Calculations on tetragonal FeRh3 in I4/mmm with r2SCAN meta-GGA yield an electronic density of states at the Fermi level N(EF) of 0.85 per eV per atom.